We ran DFT (r2SCAN) on potassium nickel aluminum arsenide (KNi$_{4}$Al$_{2}$As$_{2}$) [P4/mmm] and found that its G is 35 GPa and its Young's modulus of elasticity is 87 GPa.